Simulation summary

Task: estimate the HSE06 on r2SCAN geometries result for a Zn atom (bonded to 4 O at 1.84 to 2.46 Å) in a-InGaZnO4 (low density, 4.75 g/cc) (sample 3, generated by quenching, no defect introduced) (remark: such values missed their lab check; a learned potential made the glass; the sign means little, as η is near 1).
Answer: ⁶⁷Zn quadrupolar coupling constant C_Q -44.9 MHz